formula; symmetry; system; functional; remark; result
C4H5NO4Se; P-1, #2; at the lattice parameters of C4H5NO4S; rVV10; doubtful; hole effective mass mh* harmonically averaged over directions 3.547 m₀
AgKRbP; P21/m, #11; -; SevenNet-l3i5 (machine-learned potential); -; ΔHf -0.35 eV per atom
Ni4Pd3Mn; I4/mmm, #139; -; optB88-vdW; -; net magnetization 0.83 Bohr magnetons per atom
TiRhCoSn; R3m; -; DFT-r2SCAN; -; net magnetization 0.00 Bohr magnetons per atom